Q: What does r2SCAN+rVV10 give for Ni7YLa [R3m] (remark: doubtful: it includes the strain energy of another functional's geometry)?
A: The energy of mixing from Y2Ni7 and La2Ni7 in the R-3m structure is 10.41 meV/atom.